Calculated properties

Q: What does r2SCAN+rVV10 give for the reaction 1/2 S2(g) → S(surface) on rearranged form of bare C54-TiSi2(001), after adsorbing 0.6 S per nm² (1.57 nm² cell) (remark: not checked against measurements; a rebuilt layer, which a real surface needn't reach)?
A: The average ΔE of reaction over the coverage range from zero to the present coverage is -3.01 eV.

Task: estimate the RPBE//r2SCAN+rVV10 result for the reaction 1/2 I2(g) → I(surface) on I/Ru(0001) with 5.3 I atoms nm⁻² adsorbed on the originally clean surface (0.76 nm² cell) (remark: r2SCAN+rVV10 missed its lab check).
Answer: average ΔE of reaction over the coverage range from zero to the present coverage -1.83 eV and ΔE_r averaged over the coverage interval starting at 4.0 nm⁻² and ending at this coverage -1.77 eV

Q: What does r2SCAN+rVV10 give for the reaction H(surface) + 1/2 F2(g) → F(surface) + 1/2 H2(g) on Ge(100)(2×1)-H (one H atop each dimer atom) with 1.6 F per nm² substituted for H (1.28 nm² cell) (remark: this method missed its lab check on metals)?
A: The average ΔE of reaction over the coverage range from zero to the present coverage is -3.20 eV.

Q: What does RPBE//r2SCAN+rVV10 give for the reaction HF(g) → HF(surface, split or whole) on initially clean rutile SnO2(110) with 0.8 adsorbed HF molecules per nm² (1.29 nm² cell) (remark: not checked against measurements; sensitive to the slab's thickness)?
A: The average ΔE of reaction over the coverage range from zero to the present coverage is -1.49 eV.

Task: estimate the rev-vdW-DF2//r2SCAN+rVV10 result for the reaction HCl(g) → HCl(surface, split or whole) on GaN(10-10) with one OH on each top Ga and one H on each top N, after adsorption of 2.0 HCl per nm² (0.99 nm² cell) (remark: not checked against measurements).
Answer: average ΔE of reaction over the coverage range from zero to the present coverage -1.10 eV and ΔE_r averaged over the coverage interval starting at 1.0 nm⁻² and ending at this coverage -0.76 eV

Task: estimate the RPBE//r2SCAN+rVV10 result for the reaction Cl(g) → Cl(surface) on Cl/Ir(100) with 13.6 Cl atoms nm⁻² adsorbed on the originally clean surface (1.18 nm² cell) (remark: r2SCAN+rVV10 missed its lab check; a rebuilt layer, which a real surface needn't reach).
Answer: average ΔE of reaction over the coverage range from zero to the present coverage -2.21 eV

Task: estimate the rev-vdW-DF2//r2SCAN+rVV10 result for the reaction HF(g) → HF(surface, split or whole) on diamond(100)-(2×1) with each dimer atom capped by one H, plus 1.0 nm⁻² adsorbed HF (1.01 nm² cell) (remark: r2SCAN+rVV10 missed its lab check on metals; a rebuilt layer, which a real surface needn't reach).
Answer: average ΔE of reaction over the coverage range from zero to the present coverage 1.13 eV

Q: What does r2SCAN+rVV10 give for the reaction OH(surface) + 1/2 Br2(g) → Br(surface) + 1/2 O2(g) + 1/2 H2(g) on hydroxylated (111) surface of MgO bearing 13.1 bridging OH groups per nm², following replacement of 3.3 of these groups per nm² with bromine (0.92 nm² cell) (remark: not checked against measurements)?
A: The average ΔE of reaction over the coverage range from zero to the present coverage is 1.85 eV.

Task: estimate the RPBE//r2SCAN+rVV10 result for the reaction 1/2 S2(g) → S(surface) on initially bare Al(100), after adsorbing 9.4 S per nm² (1.27 nm² cell) (remark: r2SCAN+rVV10 missed its lab check; a rebuilt layer, which a real surface needn't reach).
Answer: average ΔE of reaction over the coverage range from zero to the present coverage -2.06 eV and ΔE_r averaged over the coverage interval starting at 6.3 nm⁻² and ending at this coverage -1.83 eV

Task: estimate the r2SCAN+rVV10 result for the reaction HCl(g) → HCl(surface, split or whole) on tetragonal SrTiO3(001) with a SrO top layer, initially bare, after 7.4 HCl per nm² are adsorbed (1.21 nm² cell) (remark: not checked against measurements; a rebuilt layer, which a real surface needn't reach).
Answer: average ΔE of reaction over the coverage range from zero to the present coverage -1.94 eV and ΔE_r averaged over the coverage interval starting at 5.0 nm⁻² and ending at this coverage -1.41 eV

Q: What does r2SCAN+rVV10 give for the reaction H(surface) + 1/2 I2(g) → I(surface) + 1/2 H2(g) on I-exchanged Si(110):H (one H per top Si atom) with 4.8 H per nm² converted to I (1.25 nm² cell) (remark: this method missed its lab check on metals)?
A: The average ΔE of reaction over the coverage range from zero to the present coverage is -0.82 eV.

Q: What does RPA@PBEsol//r2SCAN+rVV10 give for the reaction H2O(g) → O(surface) + H2(g) on initially clean GaAs(110) after adsorption of 2.2 O atoms per nm² (1.35 nm² cell) (remark: r2SCAN+rVV10 missed its lab check on metals; a rebuilt layer, which a real surface needn't reach)?
A: The average ΔE of reaction over the coverage range from zero to the present coverage is -0.03 eV.

Task: estimate the RPBE//r2SCAN+rVV10 result for the reaction Cl(g) → Cl(surface) on Cl/Pd(100) with 19.8 Cl atoms nm⁻² adsorbed on the originally clean surface (1.21 nm² cell) (remark: r2SCAN+rVV10 missed its lab check; a rebuilt layer, which a real surface needn't reach; its electronic state is in doubt; r2SCAN+rVV10's magnetism here may be an artefact).
Answer: average ΔE of reaction over the coverage range from zero to the present coverage -2.01 eV

Task: estimate the rev-vdW-DF2//r2SCAN+rVV10 result for the reaction F(g) → F(surface) on initially bare HfN(100), after adsorbing 9.8 F per nm² (0.81 nm² cell) (remark: not checked against measurements; a rebuilt layer, which a real surface needn't reach; r2SCAN+rVV10's magnetism here may be an artefact).
Answer: average ΔE of reaction over the coverage range from zero to the present coverage -6.06 eV

Q: What does r2SCAN+rVV10 give for the reaction HBr(g) → Br(surface) + 1/2 H2(g) on Br/W(110) with 4.7 Br atoms nm⁻² adsorbed on the originally clean surface (0.85 nm² cell) (remark: this method missed its lab check)?
A: The average ΔE of reaction over the coverage range from zero to the present coverage is -2.36 eV.

Q: What does r2SCAN+rVV10 give for the reaction HBr(g) → HBr(surface, split or whole) on α-MoO3(010) (initially bare) at a coverage of 7.0 HBr/nm² (1.29 nm² cell) (remark: not checked against measurements; a rebuilt layer, which a real surface needn't reach; the slab may be too thin)?
A: The average ΔE of reaction over the coverage range from zero to the present coverage is -0.53 eV and the ΔE_r averaged over the coverage interval starting at 5.4 nm⁻² and ending at this coverage is -0.87 eV.